Simulation summary

At the one-shot HSE06 on r2SCAN+rVV10 orbitals and geometries level, a t-HfO2 (110) slab in vacuum (P42/nmc, 6 cation layers) (H2O adsorbed on both surfaces at 2 per 26 Å² each, indexed to lattice parameters 3.6, 3.6 and 5.2 Å) (remark: not checked against measurements; it may have no barrier to the lower form; only metastable) shows an energy relative to the bulk monoclinic (P21/c) phase and free H2O at 0 K of 118.8 meV per cation.

According to one-shot HSE06 on r2SCAN+rVV10 orbitals and geometries, a nonpolar o-phase (Pbcn) Hf0.5Zr0.5O2 (001) film with 6 layers of metal ions and vacuum on both sides (indexing cell: 5.0 × 5.7 × 5.2 Å, cation order: alternating Hf/Zr planes, H2O coverage: 1 per 28 Å² cell on each face) (remark: not checked against measurements) has an energy relative to the bulk monoclinic (P21/c) phase and free H2O at 0 K of 276.7 meV per cation and an energy of the crystal that it was cut from relative to the bulk monoclinic (P21/c) phase of 82.6 meV per cation.

At the PBEsol on r2SCAN+rVV10 geometries level, a t-ZrO2 (100) slab in vacuum (P42/nmc, 8 cation layers) (H2O adsorbed on both surfaces at 1 per 37 Å² each, indexed to lattice parameters 3.6, 3.6 and 5.2 Å) (remark: not checked against measurements; it may have no barrier to the lower form; only metastable) shows an energy relative to the bulk monoclinic (P21/c) phase and free H2O at 0 K of 277.6 meV per cation.